First-principles data

In experiments on Pt3O4 (phase not stated), the formation enthalpy is -163 kJ/mol (298 K). We ran DFT (PBEsol) on Pt3O4 (space group Pm-3n) and found that its E_form is -0.55 eV per atom.
We ran r2SCAN-L on NiPd2Si4 (space group C2/m, monoclinic) (remark: doubtful: it includes the strain energy of another functional's geometry) and found that its E_form is -0.22 eV per atom.
When ordered HfSSe0.5Te0.5 (space group Pm, monoclinic) is calculated with DFT-LDA (remark: doubtful: it includes the strain energy of another functional's geometry), the E_form is -1.36 eV per atom.
When LaCrCl6 (space group Fm-3m, cubic) is calculated with optPBE-vdW, the E_form is -1.82 eV per atom.
When CuNiO2 (space group I4122, tetragonal) is calculated with r2SCAN meta-GGA, the E_form is -0.88 eV per atom.
We ran r2SCAN meta-GGA on SrCa2N2 (space group P-3m1) and found that its E_form is -0.83 eV per atom.
When AgCu2 (space group I4/mmm, tetragonal) is calculated with HSE06 hybrid DFT (remark: doubtful: it includes the strain energy of another functional's geometry), the E_form is 0.08 eV per atom.
We ran HSE06 hybrid DFT on La3P2 (space group R-3m, rhombohedral) (remark: doubtful: it includes the strain energy of another functional's geometry) and found that its E_form is -1.41 eV per atom.